Computed values

rocksalt MgO with 8 Mg replaced by Be in a supercell of 16 formula units, lowest-energy config. found, stress = 0, SG I41/a, pseudocubic a ≤ b ≤ c | PBEsol (remark: the same calculation in r2SCAN+rVV10 missed its lab check; the rock-salt cell is probably only metastable; the rock-salt cell is far from its ideal form) | soft-mode frequency along the a axis: 128 cm-1 | soft-mode wavenumber along b: 201 cm-1 | frequency of the soft mode polarized along c: 201 cm-1 | soft-mode fraction of the ionic dielectric constant along a: 0.26 | relative contribution of the soft mode to the lattice dielectric constant along b: 0.11 | soft-mode fraction of the ionic dielectric tensor component ε_ion,cc: 0.11
bare silicon (100) with p(2×2) dimer buckling, one impact of a neutral 25 eV Ar atom, incidence angle 75° to the normal, impact parameters 0.90 Å (Si, at the top) and 1.96 Å (Si, 0.7 Å below the top), 0 K, depth zero at the highest host atom, positive inward, negative outward | r2SCAN molecular dynamics (remark: one trajectory, not a mean) | projectile kinetic energy at 36.9 fs: 24.66 eV | projectile kinetic energy at 42.9 fs: 24.73 eV | projectile kinetic energy at 66.8 fs: 24.24 eV | projectile kinetic energy at 86.7 fs: 19.28 eV | projectile kinetic energy at 92.1 fs: 18.89 eV | projectile kinetic energy at 125.5 fs: 19.68 eV
amorphous gallium zinc oxide with an atomic Ga:Zn ratio of 1:2, Zn atom (bonded to 4 O; 3.96 Å from the defect) at an O vacancy (charge 0; the missing O was bonded to 1 Ga and 3 Zn; nearest metals Zn at 1.4 Å, Ga at 1.7 Å, Zn at 2.5 Å, Zn at 2.7 Å and Zn at 2.8 Å) | r2SCAN (remark: not checked against measurements; a learned potential made the glass; with the core hole its sign may differ) | initial-state Zn 1s core-level shift (CLS) from the mean Zn binding energy in the defect-free film: -0.15 eV | ΔEB(Zn 1s, initial state) with respect to the same site in the defect-free cell: -0.06 eV
β-PbF2 (111) surface, reaction Pb* + 2 F* + 2 Sn(acac)2(g) → Pb vacancy + Pb(acac)2(g) + 2 SnF(acac)(g) at a top Pb atom (originally bonded to 7 F), 1.35 nm² slab cell | ωB97M-V//r2SCAN+rVV10 (remark: r2SCAN+rVV10 missed its lab check on which materials etch; may include a rearrangement of the surface; the vacancy's form may be peculiar to r2SCAN+rVV10) | net reaction energy per atom removed: 2.14 eV
wurtzite GaN (P63mc), Be on Ga's site next to a vacancy of Ga, net spin 2 μB at charge 0 and 3 μB at charge -1 | HISS (remark: the same atoms are lower as another defect; may be a broken-symmetry spin state; the spin is unsure; the carrier's state changes on the way, so the curve is extrapolated; the carrier changes its orbital on the way; from an extrapolated curve; such barriers missed their lab check, and real ones can be far lower) | Eb,n (classical, CC diagram, q = 0 before capture): 1.17 eV
Ge (Fd-3m), As on Ge's site at the perfect screw dislocation, Burgers vector 1/2⟨110⟩, line along ⟨110⟩, core structure: glide set, reconstructed with a double period, one defect per 16.1 Å of line | r2SCAN | As nearest-neighbour distance at the dislocation core (q = 0): 2.44 angstrom | Löwdin Q(As), core site, charge state 0: 0.02 e | Hirshfeld moment on the As atom at the dislocation core (q = 0): 0.07 μ_B | distance of the lowest-energy site from the dislocation core centre, charge state 0: 1.0 angstrom | percentage excess in Voronoi volume, in the pristine core, at its preferred site in charge state 0: 5.3 %
Ru-site Al at the [1-10] symmetric tilt Σ3 (111) grain boundary in CsCl-type RuAl, on an Ru site 1.2 Å from the boundary plane, one antisite atom per 0.62 nm² | r2SCAN (remark: not checked against measurements) | segregation energy E_seg (zero: solute substituting in bulk RuAl, negative: bound): -0.40 eV
the aqueous cleavage of the Si-Si bond of SiH2(OH)-SiH3 (a cluster model of silicon) by water (helped by NH3), 3 further explicit waters, etchant at 1 mol/L, associative path | PBE0-D3(BJ)/SMD//B3LYP-D4 (remark: this method missed its lab check) | overall free-energy barrier ΔG‡ (25 °C, largest climb from the reactants or any earlier minimum): 52.7 kJ/mol | lg(k/s⁻¹) per bond from Eyring theory at 25 °C and c(etchant) = 1 mol/L: 3.6
N2O* → NO* + N* on acac-precovered Ru(0001) (2.5 acac/nm²), 1.59 nm² cell, acac: acetylacetonate | rev-vdW-DF2 | breaking N–N bond length in the transition state: 1.75 angstrom | absolute value of the transition-state imaginary frequency, frozen slab: 246 cm-1 | Q_ads^TS (Bader, net): -1.33 e | E_ZPE(TS) − E_ZPE(IS): -0.02 eV
fourth transition state in the aqueous cleavage of the Ge-N bond of GeF3-NH2 (a cluster model of the oxidised surface of a nitride of Ge) by HCl, 3 further explicit waters, etchant at 1 mol/L, its parts already together, associative path; at this point: Ge-N breaks and 3 H transfers | B3LYP-D4/C-PCM | r(Ge–N_leaving): 2.846 angstrom | imaginary frequency magnitude: 167 cm-1
the gas-phase ligand exchange InH2(CH3) + SiH4 → InH3 + SiH3CH3 | transition-state theory with Eckart tunneling on r2SCAN-D4//ωB97X-D3(BJ) (remark: not checked against measurements) | log10 rate constant (cm3 molecule-1 s-1, 100 °C, high-P limit): -29.8 | log10 rate constant (cm3 molecule-1 s-1, 200 °C, high-P limit): -26.3 | log10 rate constant (cm3 molecule-1 s-1, 300 °C, high-P limit): -24.0 | log10 rate constant (cm3 molecule-1 s-1, 400 °C, high-P limit): -22.3
Si0.5Ge0.5(100) dimer row with OH on Si and H on Ge in every dimer, alternating side to side, band of the antisymmetric N-C stretch of CH3 bonded to N (3 modes per cell) at the reacting site after the step O-H* + Hf(NMe2)4 → O-Hf(NMe2)3* + HNMe2, 1.2 nm² per periodic cell | PBEsol (remark: not checked against measurements; one random arrangement of the alloy; the product may have lower forms; rough, from few k-points) | in-plane infrared intensity Ix + Iy per cell: 87 km/mol
tetragonal (P42/nmc) HfO2 co-doped with 6.25 at.% Al and 6.25 at.% Ta (cation basis), coherent with the (001) plane of the polar phase at 0% biaxial strain, in its own most stable orientation, one SQS supercell (Hf28Al2Ta2O64) | r2SCAN+rVV10 (remark: the tetragonal cell is distorted, and is tetragonal only on average) | mean interatomic distance from Al to its bonded neighbors: 1.796 angstrom | mean interatomic distance from Ta to its bonded neighbors: 2.026 angstrom
Si3H8* dissociation into SiH3SiHSiH3* and H* on Si-terminated Mo3Si(110) with 14.8 preadsorbed F atoms per nm², slab cell with a surface area of 1.35 nm² | r2SCAN+rVV10//rev-vdW-DF2 (remark: not checked against measurements; the surface itself rearranges; the layer rearranges into a lower form than its reference; it may split as it lands; may include a further rebuilding of the surface) | energy of reaction with all species adsorbed separately: -0.08 eV
hydroxylated monoclinic HfO2(-111) slab carrying 2.3 bridging and 2.3 terminal OH groups per square nanometer, band of the antisymmetric Hf-O stretch of O bonded to four Hf (one mode per cell) at the reacting site before the step O-H* + O-Hf(OH)3* → (O)2Hf(OH)2* + H2O (earlier: HfCl4 binds at O-H and loses Cl as HCl, then H2O replaces the grafted group's Cl with OH, releasing HCl (three times)), 1.3 nm² per periodic cell | r2SCAN+rVV10 | average length of the stretching bonds: 2.216 angstrom | bond-projected interatomic force constant in Cartesian coordinates: 1.7 eV/Å²
VOCl3 + SiHCl3 → VO(SiCl3)Cl2 + HCl (silylation, gas phase) | r2SCAN-D4//ωB97X-D3(BJ) (remark: not checked against measurements; a species has a lower, rearranged form) | ΔrH(298 K): 125.3 kJ/mol
amorphous sp²-bonded BN, reaction B-N + HCl → B-Cl + H-N of one molecule with one B-N bond, at one 1.46 Å bond picked as typical, with the attacked B bonded to 3 N, and the leaving N to 3 B at angles of 121° and 129° to the bond | rev-vdW-DF2 on r2SCAN+rVV10 geometries (remark: the same calculation in r2SCAN+rVV10 missed its lab check on reaction energies; the glass is a bond-switching model; the molecule splits at another bond first) | ΔrE relative to the infinitely separated molecule and glass, negative if exoergic: 0.19 eV
one F atom on free-standing monolayer h-BN with a four-atom hole (one N and its three neighbours) | transition-state theory on RPBE-D3(0) on r2SCAN+rVV10 geometries (remark: not checked against measurements; bonds of the sheet break open; a lower site may be missing; only between two bound sites, not for getting free; leaving the opening costs more; rough, by a factor of ten or more; no tunnelling) | log10 of the rate constant in s⁻¹ for crossing the barrier through the sheet from the landing site at 25 °C: -0.9 | log10 of the rate constant in s⁻¹ for crossing the barrier through the sheet from the landing site at 400 °C: 6.7
bare Cu(111), O atom (bonded to C and Ge) of intact adsorbed Ge(OMe)4, coverage 1.14 per nm² | r2SCAN ΔSCF on r2SCAN+rVV10 geometries (remark: not checked against measurements; at best metastable, as a reacted form is lower; the hole is probably overscreened in this small cell) | core-level O 1s binding-energy shift (relative to O bonded to C and Ge in gaseous Ge(OMe)4, after adding the adsorbate-free surface's work function): -1.92 eV | final-state (screening) part of the O 1s shift (relative to O bonded to C and Ge in gaseous Ge(OMe)4, after adding the adsorbate-free surface's work function): -2.02 eV
Y atom occupying an W site in amorphous WSi2, arithmetic mean over sites | r2SCAN (remark: not checked against measurements; a learned potential made the glass; sites were chosen for an easy hop of the host's atom) | ΔE‡ for the hop into a neighboring W vacancy: 0.65 eV
slab model of the antipolar orthorhombic Pbca Hf0.5Zr0.5O2 (010) surface (free-standing, 6 cation layers), hkl relative to a 10.0 Å × 5.2 Å × 5.1 Å cell, alternating Hf and Zr cation planes, each surface covered with 2 HF per 51 Å² cell | r2SCAN+rVV10 (remark: not checked against measurements; sensitive to the arrangement of H; the k-mesh can miss a band edge) | EEA from the bulk CB edge on the high-vacuum-level side of the film: 3.35 eV | bulk-referenced electron affinity (lower-vacuum-level side): 3.28 eV
O_i in a-In2O3, site in which it sits as a peroxide ion with charge 0, the two O atoms having In neighbours at 2.21, 2.42 Å and at 2.25, 2.32, 2.56 Å respectively, Fermi level at E_CBM, μ_O = ½E_tot(O2) | HSE06 (remark: a learned potential made the glass; not checked against measurements, and a related check on crystals missed; a single hole may be bound too weakly; one site in one model) | E^f (q = -1): 0.24 eV
initially clean Mo(110) with 1.2 H atoms added per nm², recoil ejection of MoH from the surface, kick along the outward normal to the group MoH as a whole with ligands that it shared with its neighbours, which has 10 Mo-Mo and 2 H-Mo bonds to the surface and whose Mo lies 1.11 Å below the highest atom, 0.84 nm² cell at 0 K | RPBE on r2SCAN geometries (remark: the same calculation in r2SCAN missed its lab check on differences between elements' cohesive energies) | unrelaxed binding energy of MoH (cost of removal as a neutral unit, all atoms fixed): 7.89 eV
aqueous cleavage of the Si-Si bond of SiH2-SiH2 in the ring SiH2(SiH2)4 (a cluster model of amorphous silicon) by water, +3 explicit H2O, pure H2O, direct, no adduct | ωB97M-V/SMD//B3LYP-D4 (remark: this method missed its lab check) | relative Gibbs energy of the pre-reactive complex (25 °C, separated reactants as zero): 19.9 kJ/mol | relative Gibbs energy of transition state 1 with respect to the separated reactants, Si-O bond forming, Si-Si bond breaking and 2 H transfers, at 25 °C: 116.2 kJ/mol | Gibbs free energy change from the separated reactants to the bond-cleaved intermediate bearing a new group on the central atom at 25 °C: 100.1 kJ/mol | ΔG(TS2, 2 H transfers) vs. separated reactants at 25 °C: 102.4 kJ/mol | free energy of the product complex with respect to the isolated reactants at 25 °C: -52.9 kJ/mol